Calculated properties

With r2SCAN, we obtain for a (0001)-oriented Zn7CdRh8Sb8 surface (R-3m, #166) an adsorption energy of the undissociated H2 molecule with the r²SCAN meta-GGA of -0.07 eV.
Calculations on a (001)-oriented Pd8GeS surface (P-4, #81) with r2SCAN yield an adsorption energy of the undissociated H2 molecule with the r²SCAN meta-GGA of -0.31 eV.
With r2SCAN, we obtain for a (100)-oriented Re2BiO6 surface (C2/c, #15) an adsorption energy of the undissociated H2 molecule with the r²SCAN meta-GGA of -0.09 eV.
With r2SCAN, we obtain for a (100)-oriented VSrBa2O4N surface (P21/c, #14) an adsorption energy of the undissociated H2 molecule with the r²SCAN meta-GGA of -0.11 eV.
Calculations on a (110)-oriented MoTaO4 surface (P-421m, #113) with r2SCAN yield an adsorption energy of the undissociated H2 molecule with the r²SCAN meta-GGA of -0.45 eV.
With r2SCAN, we obtain for the (001) surface of Hf3NbGaGe7 (Imm2) an adsorption energy of the undissociated H2 molecule with the r²SCAN meta-GGA of -0.06 eV.
Calculations on a (11-20)-oriented ordered Hg0.2Cd0.8S surface (R3m, #160) with r2SCAN yield an adsorption energy of the undissociated H2 molecule with the r²SCAN meta-GGA of -0.07 eV.
With r2SCAN, we obtain for a (100)-oriented Hf3Sc4O12 surface (P-1, #2) an adsorption energy of the undissociated H2 molecule with the r²SCAN meta-GGA of -0.16 eV.
Calculations on a (001)-oriented NiY2Sb2 surface (P-4m2, #115) with r2SCAN yield an adsorption energy of the undissociated H2 molecule with the r²SCAN meta-GGA of -0.15 eV.
Calculations on a (001)-oriented SnRh2ZrSb2 surface (P-4m2, #115) with r2SCAN yield an adsorption energy of the undissociated H2 molecule with the r²SCAN meta-GGA of -0.30 eV.
Calculations on the (131) surface of MgZr2Ta3C6 (C2/m) with r2SCAN yield an adsorption energy of the undissociated H2 molecule with the r²SCAN meta-GGA of -0.16 eV.
Calculations on a (11-23)-oriented AlSc3O6 surface (R-3, #148) with r2SCAN yield an adsorption energy of the undissociated H2 molecule with the r²SCAN meta-GGA of -0.21 eV.
With r2SCAN, we obtain for a (100)-oriented β-NaFeO2-type MgSiN2 surface an adsorption energy of the undissociated H2 molecule with the r²SCAN meta-GGA of -0.20 eV.
Calculations on a (0001)-oriented Nb6K2P3S6 surface (P63/mcm, #193) with r2SCAN yield an adsorption energy of the undissociated H2 molecule with the r²SCAN meta-GGA of -0.10 eV.
With r2SCAN, we obtain for a (011)-oriented ordered FeAs0.25P0.75 surface (Pm, #6) an adsorption energy of the undissociated H2 molecule with the r²SCAN meta-GGA of -0.15 eV.
With r2SCAN, we obtain for a (0001)-oriented WLa6O12 surface (R-3, #148) an adsorption energy of the undissociated H2 molecule with the r²SCAN meta-GGA of -0.08 eV.
Calculations on a (110)-oriented Sc4SeS4 surface (C2221, #20) with r2SCAN yield an adsorption energy of the undissociated H2 molecule with the r²SCAN meta-GGA of -0.24 eV.
With r2SCAN, we obtain for a (01-12)-oriented Nb2Ba7O12 surface (R32, #155) an adsorption energy of the undissociated H2 molecule with the r²SCAN meta-GGA of -0.15 eV.
Calculations on a (101)-oriented InNa5O4 surface (Pmmn, #59) with r2SCAN yield an adsorption energy of the undissociated H2 molecule with the r²SCAN meta-GGA of -0.19 eV.
With r2SCAN, we obtain for a (10-11)-oriented Th2CN4 surface (P-3m1, #164) an adsorption energy of the undissociated H2 molecule with the r²SCAN meta-GGA of -0.10 eV.
Calculations on a (10-1)-oriented Ni12Sb3As2 surface (P2/m, #10) with r2SCAN yield an adsorption energy of the undissociated H2 molecule with the r²SCAN meta-GGA of -0.46 eV.
Calculations on a (001)-oriented SnRh2Te surface (P21/m, #11) with r2SCAN yield an adsorption energy of the undissociated H2 molecule with the r²SCAN meta-GGA of -0.35 eV.
With r2SCAN, we obtain for a (100)-oriented CeC surface (Fm-3m, #225) an adsorption energy of the undissociated H2 molecule with the r²SCAN meta-GGA of -0.09 eV.
With r2SCAN, we obtain for a (20-1)-oriented Ir2Cr3KS8 surface (C2/m, #12) an adsorption energy of the undissociated H2 molecule with the r²SCAN meta-GGA of -0.17 eV.